Computed values

According to r2SCAN+rVV10, a film of MoSi2(001) on B(01-12) (remark: this method failed a lab check: work of separation) has a separation work of 3.14 J m⁻².